r2SCAN meta-GGA run on orthorhombic AlAu3Sr4 (No. 25) finished: minimum gold–aluminum bond distance d_min = 2.65 Å, nearest-neighbour Au–Au distance = 2.92 Å, minimum strontium–gold bond distance d_min = 3.22 Å
r²SCAN+rVV10 run on monoclinic Sn3Pb2BaSe6 (No. 12) finished: per-atom electron population of the occupied Ba(5p) states = 6.0, barium 5p band centre (filled states only, valence band top at zero) = -13.14 eV, per-atom electron population of the occupied Pb(6s) states = 1.9, lead 6s band centre (filled states only, valence band top at zero) = -7.75 eV, per-atom electron population of the occupied Pb(6p) states = 1.7, per-atom electron population of the occupied Sn(5s) states = 1.9
r2SCAN meta-GGA run on tetragonal Zn4CuPt3Ba2 (No. 115) finished: volume per atom = 20.6 A^3/atom
r2SCAN meta-GGA run on orthorhombic Al6AuPd5 (No. 65) finished: heat of formation = -0.80 eV atom⁻¹
r2SCAN meta-GGA run on V2FeB2 (P4/mbm) finished: incompressibility = 262 GPa
HSE06 hybrid DFT run on triclinic RhEuF6 (No. 2) finished: theoretical smallest direct band-gap energy E_g,dir = 2.28 eV
r2SCAN meta-GGA run on CaPtSn (Pnma) finished: incompressibility = 89 GPa
r²SCAN+rVV10 run on Ti2Te3 (P21/m) finished: second-order elastic constant C44 = 35.9 GPa, second-order elastic constant C55 = 38.5 GPa, second-order elastic constant C66 = 30.8 GPa, second-order elastic constant C15 = -2.1 GPa, second-order elastic constant C25 = 3.0 GPa, second-order elastic constant C35 = 5.5 GPa
r²SCAN+U+rVV10 run on monoclinic CrFe2Br8 (No. 8) finished: splitting between the top valence band and the next same-spin band = 0.09 eV
r2SCAN meta-GGA run on tetragonal Ga2Ir3Ti (No. 123) finished: heat of formation = -0.66 eV atom⁻¹
r2SCAN meta-GGA run on trigonal Np2H2TeS (No. 164) finished: electric field gradient (EFG) V_zz at hydrogen nuclei = -0.43 ×10²¹ V/m², EFG asymmetry (H) = 0.00, absolute value of eQV_zz/h at the hydrogen nucleus = 0.030 MHz, highest nuclear quadrupole resonance frequency of hydrogen = 0.023 MHz, electric field gradient (EFG) V_zz at tellurium nuclei = 10.1 ×10²¹ V/m², EFG asymmetry (Te) = 0.00
r²SCAN+rVV10 run on orthorhombic In2AgTe3 (No. 44) finished: theoretical band-gap energy (incl. SOC) = 0.00 eV
r²SCAN+U shifted to the HSE06 gap run on monoclinic FeCo3O8 (No. 9) finished: RI at 589 nm (13° from the c axis) = 2.72, refractive index at 589 nm for light polarized along b = 3.30, real part of the refractive index at 589 nm with the electric field 11° off the a axis = 3.35
r2SCAN meta-GGA run on monoclinic ZrPdSrS3 (No. 11) finished: Im ε_inter at ħω = 3 eV = 6.2, Im ε_inter at ħω = 5 eV = 6.1
r²SCAN+rVV10 run on monoclinic Ti2MnSe6 (No. 12) finished: second-order elastic constant C46 = 13.6 GPa
r²SCAN+U+rVV10 run on trigonal V3K6Cl14 (No. 143) finished: hole effective mass along c = 18 m0
r2SCAN meta-GGA run on ThCr2Si2-type Ir2HoSi2 finished: mean atoms-in-molecules (AIM) charge on Ho = 1.72 e, mean atoms-in-molecules (AIM) charge on Ir = -1.64 e, mean atoms-in-molecules (AIM) charge on Si = 0.79 e
r2SCAN meta-GGA run on cubic Sc4As3Se (No. 221) finished: volume per atom = 20.4 A^3/atom
r2SCAN meta-GGA run on cubic Zr3SrO4F6 (No. 225) finished: EFG asymmetry (O) = 0.00, absolute value of eQV_zz/h at the oxygen nucleus = 0.147 MHz, highest nuclear quadrupole resonance frequency of oxygen = 0.044 MHz, electric field gradient (EFG) V_zz at fluorine nuclei = 8.20 ×10²¹ V/m², EFG asymmetry (F) = 0.04
r2SCAN meta-GGA run on tetragonal AlCo2Sc (No. 123) finished: resistivity × MFP, worst axis = 17.9 ×10⁻¹⁶ Ω m²
r2SCAN meta-GGA run on rhombohedral Zn2Pd2Ti3 (No. 166) finished: resistivity × MFP, worst axis = 24.3 ×10⁻¹⁶ Ω m²
r2SCAN meta-GGA run on Y2MnPd3Si4 (P-4m2) finished: mean atoms-in-molecules (AIM) charge on Y = 1.74 e, mean atoms-in-molecules (AIM) charge on Mn = 0.52 e, mean atoms-in-molecules (AIM) charge on Pd = -0.88 e, mean atoms-in-molecules (AIM) charge on Si = -0.34 e
r2SCAN meta-GGA run on Ti5Ta2Nb4 (C2/m) finished: incompressibility = 132 GPa
r²SCAN+rVV10 shifted to the HSE06 gap run on monoclinic Pu2MgCs2Se6 (No. 12) finished: long-wavelength limit of the optical refractive index n_∞ = 2.47, electronic dielectric constant = 6.08, refractive index at 589 nm = 2.61, Δn(λ → ∞) = 0.456, 589 nm birefringence = 0.457, E_onset (direct absorption, α = 1/μm) = 1.50 eV